Formula & Case & Method & Remark & Core-level Si 2p binding-energy shift (relative to the same atom without the defect) [eV] & Initial-state part of the Si 2p shift (relative to the same atom without the defect) [eV] & Final-state (screening) part of the Si 2p shift (relative to the same atom without the defect) [eV] \\
\hline
model structure 3 for the SiO$_{2}$-on-Si(001) system & Si atom (bonded to 3 Si at 2.34 to 2.35 Å; 0.0 Å from the defect's centre; 0.7 Å into the Si from the interface) at a Si dangling bond (backed by three Si, a model of the Pb1 centre) (charge -1; 0.7 Å into the Si from the interface) in a stack & PBEsol ΔSCF on HSE06 geometries & atoms' shifts narrowly missed their lab check; one small model of the interface; the frozen core made Si's shifts 12% too large in test molecules & -1.39 & -1.09 & -0.30 \\